Simulation summary

InAl$_{4}$BN$_{6}$ [Cm] by DFT-r2SCAN → average distance from the N site to the atoms in its nearest-neighbour shell 1.888 Å